HSE06 ΔSCF on r²SCAN geometries run on amorphous InGaZnO4, Ga atom (neighbours O at 1.80, 1.88 and 1.90 Å; H at 1.58 Å; nearest metal Zn at 3.23 Å; 1.58 Å from the defect) at an O vacancy holding one H (charge -1; as H on metal; the missing O was bonded to 2 Ga and 1 Zn; nearest metals Zn at 1.6 Å, Ga at 1.8 Å, Ga at 1.9 Å, Zn at 3.2 Å and In at 3.3 Å) (remark: not checked against measurements; a learned potential made the glass; it may ionize in a larger cell; metals trap two of the electrons, and in HSE06 such forms are almost never as stable as charge +1; without the cell's charged background, about 0.2 eV higher per unit of positive charge) finished: ΔBE(Ga 2p) relative to the Ga mean in the defect-free film = -0.13 eV
LAK ΔSCF on r²SCAN geometries run on amorphous Ga2O3, Ga atom (neighbours O at 1.87, 1.90, 1.91, 1.96 and 1.99 Å; nearest metal Ga at 2.88 Å), quenched, defect-free, sample ID 2 (remark: not checked against measurements; a learned potential made the glass) finished: ΔBE(Ga 2p) relative to the Ga mean in the defect-free film = -0.06 eV